Q: What does optB88-vdW//r²SCAN+rVV10 give for the reaction [C8H18O3P]* + Ru(tmm)(CO)3 → [C8H18O3P]Ru(tmm)(CO)2* + CO (Ru(tmm)(CO)3 = tricarbonyl(trimethylenemethane)ruthenium) at a full inhibitor layer of octylphosphonic acid (bound by OctPO3H2 + OH* → PC8H18O3* + H2O; 0.7 per nm²) on methylated amorphous SiO2 (a model of SiOCH), with 2.8 Si-CH3 and 1.4 OH per nm² (1.45 nm² cell) (remark: not checked against measurements; one patch of a glass that a learned potential made; the slab may have a lower form)?
A: The reaction energy with the products still adsorbed, referenced to the separated reactants is 0.76 eV.

Q: What does PBE0-D3(BJ)//ωB97X-D3(BJ) give for the gas-phase dissociative electron attachment e⁻ + WCl5(SH) → WCl4(SH)⁻ + Cl (remark: not checked against measurements)?
A: The minimum energy thermochemically required for the reaction at 0 K is -1.28 eV.

Task: estimate the optB88-vdW//rev-vdW-DF2 result for CHNC adsorbed on Ni(111) (remark: the same calculation in rev-vdW-DF2 missed its lab check).
Answer: formation energy taking CH4(g), NH3(g) and H2(g) as reference states 3.84 eV

Q: What does LAK on r²SCAN geometries give for a Ga atom (neighbours O at 1.80, 1.83 and 1.86 Å; H at 1.70 Å; nearest metal Ga at 3.18 Å; 1.7 Å from the defect) at an O vacancy holding two H (charge +2; as one H on metal and a hydroxyl; the missing O was bonded to 1 In and 2 Ga; nearest metals Ga at 1.8 Å, Ga at 1.9 Å, In at 2.4 Å, Ga at 3.4 Å and In at 3.8 Å) in amorphous In-Ga mixed oxide with a molar In-to-Ga ratio of 1:1 (remark: such values missed their lab check; a learned potential made the glass; the sign means little, as η is near 1)?
A: The ⁷¹Ga quadrupole coupling C_Q (eQV_zz/h) is 24.4 MHz and the EFG tensor asymmetry is 0.89.